First-principles data

## Sr3SnO4 (Pmn21)
DFT (r2SCAN) results
V/N: 17.2 Å³/atom